DFT results

Compound & Symmetry & Theory & Shortest Sn–neighbor distance in the first coordination shell [angstrom] & Longest Sn–neighbour distance in the first coordination sphere [angstrom] \\
\hline
In5Sn2 & C2/m & DFT-r2SCAN & 3.220 & 3.450 \\
ordered Cu$_{2}$CdSn$_{0.5}$Si$_{0.5}$SSe$_{3}$ & Cm & DFT-HSE06 & 2.420 & 2.533 \\